Computed values

rev-vdW-DF2 gives the elementary step CH$_{3}$CH* + * → CH$_{3}$* + CH* on Al-terminated Ni$_{2}$Al$_{3}$(10$\bar{1}$1) (remark: this method missed its lab check) an activation energy from the adsorbed reactant of 1.52 eV.
rev-vdW-DF2 gives the reaction MoHCp(CO)3* → MoHCp(CO)2* + CO* on Mo(110) precovered with 11.4 H per nm² (1.75 nm² cell) (remark: this method missed its lab check on clean surfaces' barriers; it may split as it lands; the saddle has no imaginary mode on a rigid slab; DFT didn't follow the whole path; the saddle is mainly another motion than the bond's breaking) an activation energy from the adsorbed reactant of 0.06 eV.
rev-vdW-DF2 gives HCOOH* → HCO* + OH* on the Ir(211) surface with 1.6 (EtCp) nm⁻² preadsorbed (1.82 nm² cell) (remark: this method missed its lab check on clean surfaces' barriers) an activation energy from the adsorbed reactant of 0.55 eV and a reverse barrier height, E$_{b}$,rev, from products at infinite separation on the surface of 1.40 eV.
RPBE//rev-vdW-DF2 predicts that the reaction Ta(N(CH3)2)5(NH3)* → Ta(HN(CH3)2)(N(CH3)2)4(NH2)* on N-terminated ε-TaN(10-11) (remark: further bonds break past the saddle) has an activation energy from the adsorbed reactant of 1.74 eV.
RPBE//rev-vdW-DF2 gives the reaction Ru(acac)2(CO)2* → Ru(acac)(CO)2* + acac* on Al-terminated RuAl(100) precovered with 2.5 CH3 per nm² (1.61 nm² cell, acac: acetylacetonate) an activation energy from the adsorbed reactant of 0.92 eV.
rev-vdW-DF2 gives the reaction Rh(EtCp)(CO)2* → Rh(EtCp)(CO)* + CO* on Rh(111) precovered with 7.6 CO per nm² (1.57 nm² cell) (remark: this method missed its lab check on clean surfaces' barriers) an activation energy from the adsorbed reactant of 0.03 eV and a transition-state energy relative to that on the clean surface, both referenced to the gas phase of 0.43 eV.
RPBE//rev-vdW-DF2 predicts that the reaction HfCp2Cl* → HfCpCl* + (Cp)* on Hf/N-terminated HfN(100) has an activation energy from the adsorbed reactant of 0.00 eV.
optB88-vdW//rev-vdW-DF2 predicts that BH$_{3}$* → BH$_{2}$* + H* on Ru(10$\bar{1}$5) with 2.4 Me-amd per nm² (1.69 nm² cell, Me-amd: N,N'-dimethylacetamidinate) (remark: the same calculation in rev-vdW-DF2 missed its lab check on clean surfaces' barriers) has an activation energy from the adsorbed reactant of 0.10 eV and a reverse barrier height, E$_{b}$,rev, from products at infinite separation on the surface of 0.31 eV.
optB88-vdW//rev-vdW-DF2 gives Zr(C$_{2}$H$_{5}$)Cl$_{3}$* → Zr(C$_{2}$H$_{4}$)Cl$_{3}$* + H* on the Al-terminated D0₂₃ ZrAl$_{3}$(110) surface (remark: the same calculation in rev-vdW-DF2 missed its lab check; the barrier may be too low, as DFT didn't follow the whole path) an activation energy from the adsorbed reactant of 0.68 eV.
r²SCAN+rVV10//rev-vdW-DF2 predicts that the reaction SiCl$_{4}$* → SiCl$_{3}$* + Cl* on Si-terminated IrSi(011) (axes b < a < c) precovered with 19.1 Ir per nm² (1.57 nm² cell) (remark: the same calculation in rev-vdW-DF2 missed its lab check on clean surfaces' barriers; the surface itself rearranges) has an activation energy from the adsorbed reactant of 0.24 eV.
optB88-vdW//rev-vdW-DF2 predicts that AlH(CH$_{3}$)$_{2}$_ads → AlH(CH$_{3}$)_ads + CH$_{3}$_ads on the Al/Sc-terminated (111) face of Al$_{3}$Sc (areal density of preadsorbed Sc = 10.3 nm⁻²) (1.16 nm² cell) (remark: the same calculation in rev-vdW-DF2 missed its lab check on clean surfaces' barriers; the program warned about an electronic state; it may split as it lands; further bonds break past the saddle) has an activation energy from the adsorbed reactant of 0.20 eV.
optB88-vdW//rev-vdW-DF2 gives the surface step AlH(CH$_{3}$)I* → AlHI* + CH$_{3}$* on aluminum/copper-terminated θ-CuAl$_{2}$(101) (remark: the same calculation in rev-vdW-DF2 missed its lab check) an activation energy from the adsorbed reactant of 0.66 eV and a transition-state level on the energy profile, with the gas-phase reactant as zero of -0.96 eV.
optB88-vdW//rev-vdW-DF2 predicts that the reaction Ni(PF$_{3}$)$_{4}$* → Ni(PF$_{3}$)$_{3}$* + PF$_{3}$* on the Al/Ni termination of NiAl(110) precovered by CH$_{3}$CH(CH$_{2}$)CH$_{3}$ at 1.8 per nm² (1.64 nm² cell) (remark: the same calculation in rev-vdW-DF2 missed its lab check on clean surfaces' barriers; only an estimate, as no saddle converged) has an activation energy from the adsorbed reactant of 1.36 eV, a transition-state level on the energy profile, with the gas-phase reactant as zero of 0.43 eV and a transition-state energy relative to that on the clean surface, both referenced to the gas phase of -0.14 eV.
rev-vdW-DF2 gives the elementary step SiH$_{2}$Cl$_{2}$* → SiH$_{2}$Cl* + Cl* on the Si termination of TaSi$_{2}$(10$\bar{1}$2) at 15.7 nm⁻² F precoverage (1.53 nm² cell) (remark: this method missed its lab check on clean surfaces' barriers; the surface itself rearranges; the layer rearranges into a lower form than its reference; it may split as it lands; the layer has a lower arrangement that the search missed; counts from the reactant's rearranged layer; the top may be too high, as its layer is in a higher form than the reactant's; the search may have missed a lower arrangement of the layer; may include a further rebuilding of the surface) an activation energy from the adsorbed reactant of 2.99 eV.
r²SCAN+rVV10//rev-vdW-DF2 gives the reaction cyclo[CH(SiI$_{2}$)CHCHCHCH]* → cyclo[CH(SiI)CHCHCHCH]* + I* on Si-terminated Mo$_{5}$Si$_{3}$(110) (remark: the same calculation in rev-vdW-DF2 missed its lab check; only an estimate, as no saddle converged) an activation energy from the adsorbed reactant of 0.16 eV.
rev-vdW-DF2 gives the elementary step SiI$_{2}$N(C(CH$_{3}$)(NCH(CH$_{3}$)$_{2}$))(CH(CH$_{3}$)$_{2}$)(ads) → iPr-amd(ads) + SiI$_{2}$(ads) on NiSi(010) with Ni/Si termination, indexed with axes b < a < c (iPr-amd: N,N'-diisopropylacetamidinate) (remark: this method missed its lab check) an activation energy from the adsorbed reactant of 0.58 eV.